First-principles data

Crystal	Symmetry	Case	Functional	Remark	Magnetization M [μB/atom]	lab value
Fe6PtPdNi2	P4mm	-4.5% biaxial strain in (001), no Poisson relaxation	DFT-HSE06	-	2.03	-
ZrMnGaC	P-6m2	-	DFT-r2SCAN	-	0.43	-
CdLa2MnO6	R3	R3 ordering, 71% unlike pairs	DFT-r2SCAN	-	0.30	-
U2Ni2In	P4/mbm	-	TASK	-	0.86	-
FeCo6Ge	P-6m2	-	DFT (LDA)	-	1.13	-
Ru2IrCo3Ni2	Pmmm	(001)-plane biaxial strain: -1.5%	PBEsol+SOC	-	0.66	-
CaMnSb2	P4/nmm	(001)-plane biaxial strain: -1.5%	Hartree-Fock	-	0.00	-
FeCo5Ga2	I4/mmm	-	MS-PBEl	-	1.29	-
LiOsCl6	R-3	-	DFT (LDA)	-	0.36	-
CrSbF6	R-3	on the lattice of MoSbF6	DFT-r2SCAN	-	0.38	-
MoRuIrO6	P-3m1	-	DFT-r2SCAN	-	0.21	-
TiMnPt2	P4/mmm	on the lattice of ZrMnPt2	MS2	doubtful	0.72	-
Ti4CoCu	P4/mmm	(110)-plane biaxial strain: +1%	LDA (VWN)	-	0.00	-
La2NiSnO6	P4/mmm	at 6 GPa	AM05	-	0.05	-
stibivanite (Sb2VO5)	C2/c	ferromagnetic	HSEsol	-	0.12	-
VMnAl2	P4/mmm	(001)-plane biaxial strain: +1.5%	HISS	-	0.97	-
Ta3Co7MoAl	P3m1	-	DFT-HSE06	-	1.25	-
Co4PdCu	P-6	-	optB88-vdW	-	1.14	-
SmIn2O4Cl	P4/mmm	-	DFT-HSE06	-	0.62	-
Ni7Cu2	P-62m	-	DFT-HSE06	-	0.64	-
AlFe	Pm-3m	-	DFT-PBEsol	-	0.35	-
Co2P2O7 (dicobalt diphosphate)	C2/m	UUD spin structure	DFT-r2SCAN	-	0.18	-
Co4Fe3Ni	P-4m2	at 6 GPa	MS-PBEl	-	1.93	-
Co (cobalt metal)	Pm-3n	-	DFT-r2SCAN	-	1.85	Co (P63/mmc): saturation moment per atom 1.72 μB (bulk)